Simulation summary

r2SCAN+SOC gives orthorhombic Ti5VNiPd (space group Pmm2) (+1.5% (100) biaxial strain) a volume per atom of 15.2 Å3/atom.